Computed values

* tetragonal Sc4Nb4SnGe3 [I4mm]: HISS+SOC density of states within about 0.4 eV of the Fermi energy 0.625 states/eV per atom
* tetragonal W8AlC3 [P422]: MS2 density of states within about 0.4 eV of the Fermi energy 0.506 states/eV per atom
* Ca4Co [Pm-3m]: r2SCAN-L density of states within about 0.4 eV of the Fermi energy 0.875 states/eV per atom
* tetragonal Nb8TeSe3 [I4mm]: rVV10 density of states within about 0.4 eV of the Fermi energy 0.641 states/eV per atom, isotropic shear modulus μ (Hill approximation) 35.65 GPa, isotropic Young's modulus in the Voigt–Reuss–Hill (VRH) scheme 91.37 GPa, maximum zone-centre vibrational frequency of the computational cell 250.2 cm-1, enthalpy of mixing ΔH_mix from the P4/nmm end members Nb2Se and Nb2Te 0.515 meV per atom, Poisson's ratio (Voigt–Reuss–Hill average) 0.281
* tetragonal PbGe3 [I-42d]: rMS-RPBEl density of states within about 0.4 eV of the Fermi energy 0.097 states/eV per atom
* orthorhombic W4Si3Ge5 [Imm2], at 10 GPa: hybrid DFT (HSE06) density of states within about 0.4 eV of the Fermi energy 0.097 states/eV per atom
* monoclinic TaNbV10 [C2/m]: r2SCAN+D3(BJ) density of states within about 0.4 eV of the Fermi energy 1.488 states/eV per atom, enthalpy of mixing ΔH_mix from the P-3m1 end members NbV5 and TaV5 -0.869 meV per atom
* triclinic Mg3Hf2Zr4In3 [P-1]: DFT (r2SCAN) density of states within about 0.4 eV of the Fermi energy 0.769 states/eV per atom, maximum zone-centre vibrational frequency of the computational cell 274.3 cm-1, enthalpy of mixing ΔH_mix from the P4/mmm end members MgZr2In and MgHf2In -1.504 meV per atom
* monoclinic B4N2AsP [Pm]: DFT (r2SCAN) density of states within about 0.4 eV of the Fermi energy 0.021 states/eV per atom, maximum zone-centre vibrational frequency of the computational cell 1003 cm-1
* monoclinic Mg3Pd6Ag2Au [C2/m]: hybrid DFT (HSE06) density of states within about 0.4 eV of the Fermi energy 0.213 states/eV per atom
* monoclinic Zr2PS2 [C2/m]: DFT (LDA) density of states within about 0.4 eV of the Fermi energy 0.343 states/eV per atom
* tetragonal Pd5Sn7 [I4mm], -1.5% uniaxial strain along [100]: DFT (r2SCAN) density of states within about 0.4 eV of the Fermi energy 0.352 states/eV per atom, strain energy 1.428 meV per atom, uniaxial stress (tension positive) -1.463 GPa
* Nb4MoSi [Cmmm]: vdW-DF3-opt1 density of states within about 0.4 eV of the Fermi energy 0.816 states/eV per atom, enthalpy of mixing ΔH_mix from the Cmmm end members Nb5Si and Mo5Si -6.479 meV per atom
* rhombohedral TiAl5 [R-3c]: DFT (LDA) density of states within about 0.4 eV of the Fermi energy 0.610 states/eV per atom
* tetragonal Fe3CoSn8 [P422]: vdW-DF-C09 (remark: not the ground state) density of states within about 0.4 eV of the Fermi energy 0.756 states/eV per atom, DOS spin polarization near E_F -35.72 %, maximum atom-resolved spin moment 1.943 Bohr magnetons
* tetragonal Pt2AlGaGe2 [P-4m2]: MS-B86bl (remark: doubtful) density of states within about 0.4 eV of the Fermi energy 0.345 states/eV per atom